{"compound": "ZrVSe4", "space_group": "P2/m, no. 10", "method": "r²SCAN-L", "D(E) averaged from about 0.4 eV below to about 0.4 eV above EF [states/eV per atom]": 0.502, "electron spin polarization in an energy window around EF [%]": 73.43, "maximum site-projected spin moment [Bohr magnetons]": 1.347}
{"compound": "MnFeAl", "space_group": "I4mm", "method": "DFT-LDA", "D(E) averaged from about 0.2 eV below to about 0.2 eV above EF [states/eV per atom]": 1.125, "avg. Fermi velocity vF [10⁵ m/s]": 1.430, "maximum site-projected spin moment [Bohr magnetons]": 0.000}
{"compound": "YRu4P2", "space_group": "P42/mnm, no. 136", "system": "osmium substituting for ruthenium, 1 in 16", "method": "r2SCAN meta-GGA", "a-axis length [angstrom]": 7.443, "length of lattice vector c [angstrom]": 3.764, "average distance from the dopant site to its 9 nearest neighbors [angstrom]": 2.598, "per-atom volume change ΔV/V0 [%]": 0.118}
{"compound": "Cu7Ag", "space_group": "P-6m2, no. 187", "method": "optB88-vdW", "mean atomic volume [Å³ per atom]": 12.7}
{"compound": "Ag5Al", "space_group": "P-3m1, no. 164", "method": "EAM (force field)", "mean atomic volume [Å³ per atom]": 16.9}
{"compound": "Ge2Si5C(010) surface", "space_group": "Cm, no. 8", "system": "9.2 Å film", "method": "HSE06 hybrid DFT", "calculated band gap [eV]": 0.55}
{"compound": "PtIn2(311) surface", "space_group": "Fm-3m, no. 225", "system": "3.8 Å film", "method": "HSE12", "WF [eV]": 3.73}
{"compound": "Pd4Au3Sn2(100) surface", "space_group": "C2/m, no. 12", "system": "8.4 Å film", "method": "HSE06 hybrid DFT", "D(E) averaged from about 0.2 eV below to about 0.2 eV above EF [states/eV per atom]": 0.359}
{"compound": "orthorhombic tungsten phosphide", "method": "HSE06 hybrid DFT", "D(E) averaged from about 0.2 eV below to about 0.2 eV above EF [states/eV per atom]": 0.275}
{"compound": "Rh3Ni4", "system": "(001) film, about 12 Å thick ({100} on the underlying cubic axes), with Ru for the outermost Rh", "method": "HISS", "remark": "doubtful", "WF [eV]": 4.56}
{"compound": "ordered In0.25Ga0.75P0.5Sb0.5", "space_group": "R3m, no. 160", "system": "neutral antimony vacancy (next to 1 Ga and 3 In), 32-atom cell", "method": "SCAN+rVV10", "remark": "doubtful: the moment doesn't fit the electron count, so bands are partly filled on this k-mesh", "total spin moment ms of the cell [Bohr magnetons]": 0.683, "maximum site-projected spin moment [Bohr magnetons]": 0.061}
{"compound": "chalcopyrite-type zinc tin antimonide", "system": "tantalum substituting for zinc, 1 in 8", "method": "HSE06 hybrid DFT", "remark": "doubtful", "total spin moment ms of the cell [Bohr magnetons]": 1}
{"compound": "HfAuAg", "space_group": "P4/nmm, no. 129", "system": "nickel substituting for gold, 1 in 8", "method": "HSE12s", "D(E) averaged from about 0.4 eV below to about 0.4 eV above EF [states/eV per atom]": 0.357}
{"compound": "rock-salt TiC", "space_group": "Fm-3m", "system": "Ge substituting for Ti, 1 in 16", "method": "HSE06 hybrid DFT", "D(E) averaged from about 0.4 eV below to about 0.4 eV above EF [states/eV per atom]": 0.100}
{"compound": "BeHg4Se3Te2", "space_group": "Imm2, no. 44", "method": "r2SCAN meta-GGA", "a-axis length [angstrom]": 4.287, "lattice parameter b [angstrom]": 4.327, "length of lattice vector c [angstrom]": 31.41, "density [g/cm3]": 7.429, "mean nearest-neighbour (NN) spacing [angstrom]": 2.628, "mean nearest-neighbour (NN) distance of tellurium for a coordination number of 4 [angstrom]": 2.733}
{"compound": "GdNi4As2(001) surface", "space_group": "P42/mnm, no. 136", "system": "9.3 Å film", "method": "HSE06 hybrid DFT", "calculated band gap [eV]": 0.00}
{"compound": "Hf2TaMoSi2", "space_group": "Pmn21, no. 31", "method": "r²SCAN+D3(BJ)", "D(E) averaged from about 0.4 eV below to about 0.4 eV above EF [states/eV per atom]": 0.261}
{"compound": "ordered HgSe0.5Te0.5", "space_group": "R3m, no. 160", "system": "silver substituting for mercury (next to 4 Te), 1 in 16", "method": "DFT-LDA", "calculated E_LUMO − E_HOMO [eV]": 0.000}
{"compound": "TaPd(110) surface", "space_group": "P4/nmm, no. 129", "system": "11.6 Å film", "method": "EAM (force field)", "surface energy per unit area [J/m2]": 1.70}
{"compound": "Hf2ZrTaS8", "space_group": "P2/m, no. 10", "system": "niobium substituting for hafnium (site 1 of 2), 1 in 4", "method": "r²SCAN+D3(BJ)", "D(E) averaged from about 0.4 eV below to about 0.4 eV above EF [states/eV per atom]": 0.363}
{"compound": "Ba2CaAg2S4(010) surface", "space_group": "C2/m, no. 12", "system": "8.1 Å film", "method": "HSE12", "E_vac − E_VBM [eV]": 4.57}
{"compound": "kesterite copper zinc germanium sulfide", "space_group": "I-4, no. 82", "system": "tellurium substituting for copper (site 2 of 2), 1 in 8", "method": "GGA-PBEsol", "remark": "doubtful: the moment doesn't fit the electron count, so bands are partly filled on this k-mesh", "calculated E_LUMO − E_HOMO [eV]": 0.000}
{"compound": "RuCoCu2Al6", "space_group": "P3m1, no. 156", "system": "neutral interstitial hydrogen, 30-atom cell", "method": "r2SCAN meta-GGA", "D(E) averaged from about 0.4 eV below to about 0.4 eV above EF [states/eV per atom]": 0.314}
{"compound": "GaAl5As5Sb", "space_group": "Pm, no. 6", "system": "tin substituting for arsenic (site 5 of 5), 1 in 20", "method": "AM05", "remark": "doubtful: it includes the strain energy of another functional's geometry", "substitution energy [eV]": 2.07}
{"compound": "Ta2VO6", "space_group": "P42/mnm, no. 136", "system": "lutetium substituting for tantalum, 1 in 8", "method": "r2SCAN meta-GGA", "remark": "not the ground state", "a-axis length [angstrom]": 4.752, "length of lattice vector c [angstrom]": 9.221, "average distance from the dopant site to its 6 nearest neighbors [angstrom]": 2.170, "per-atom volume change ΔV/V0 [%]": 0.377}
{"compound": "Al2NP", "space_group": "R3m", "method": "HSE06+D3(BJ)", "calculated largest energy gap near the Fermi level [eV]": 0.307, "calculated E_LUMO − E_HOMO [eV]": 0.307}
{"compound": "CaMg2Cu2", "space_group": "Cmc21, no. 36", "method": "r2SCAN meta-GGA", "formation enthalpy [eV per atom]": -0.07}
{"compound": "ordered In0.125Ga0.75Al0.125N", "space_group": "P3m1, no. 156", "system": "neutral nitrogen self-interstitial, 48-atom cell, from the pure elements", "method": "GGA-PBEsol", "E_f [eV]": 3.96}
{"compound": "CaRh3O4", "space_group": "Pm-3n, no. 223", "system": "neutral calcium-on-rhodium antisite defect, 32-atom cell", "method": "r2SCAN meta-GGA", "D(E) averaged from about 0.4 eV below to about 0.4 eV above EF [states/eV per atom]": 0.717}
{"compound": "ordered Sr0.2Ca0.8S(110) surface", "space_group": "C2/m, no. 12", "system": "11.4 Å film", "method": "BEEF-vdW", "E_vac − E_VBM [eV]": 4.88}
{"compound": "Sr3Mg2Au3Sn(010) surface", "space_group": "Amm2, no. 38", "system": "13.5 Å film", "method": "HSE03", "remark": "doubtful: it includes the strain energy of another functional's geometry", "surface energy per unit area [J/m2]": 0.77}
{"compound": "Sc4N2Se3", "space_group": "C2/m, no. 12", "system": "neutral scandium self-interstitial, 27-atom cell", "method": "MS-PBEl", "calculated largest energy gap near the Fermi level [eV]": 1.279, "calculated E_LUMO − E_HOMO [eV]": 0.000}